Pca2₁ Hf0.5Zr0.5O2 with Al on 3.12% and P on 3.12% of the cation sites, stress-free, one quasi-random Hf15Zr15AlPO64 cell, uniform polarization reversal through the tetragonal structure by DFT-PBEsol (remark: not checked against measurements; the tetragonal structure is distorted) => switching barrier 44.2 meV per formula unit, energy of the reversed state relative to the start, with the dopants left in place 15.4 meV per formula unit, spontaneous polarization (half the charge switched along c) 45.6 μC/cm²
GaN (wurtzite), Ca content 8.33% and Si content 8.33% of cation sites, (0001) film at +2% biaxial strain, one quasi-random Ga40Ca4Si4N48 cell, uniform polarization reversal through the layered hexagonal structure by r2SCAN+rVV10 (remark: not checked against measurements) => switching barrier 447.2 meV per formula unit, energy of the reversed state relative to the start, with the dopants left in place 1.3 meV per formula unit, spontaneous polarization (half the charge switched along c) 125.0 μC/cm²